Compound	Space group	Functional	Average DOS within approximately ±0.4 eV of the Fermi level [states/eV per atom]	Energy of mixing ΔE_mix (reference states: V3Si and Ta3Si, both in space group Pm-3n) [meV atom⁻¹]
Ta3V3Si2	R32	MS1	1.072	25.28